Simulation summary

Crystal  Space group  Case  Theory  Result
HfZn8  I4/mmm  (100) surface, 8.3 Å film  DFT-HSE06  WF 4.25 eV
Fe2Sc4Si3Ge  Cm  -  HISS  calculated band gap 0.00 eV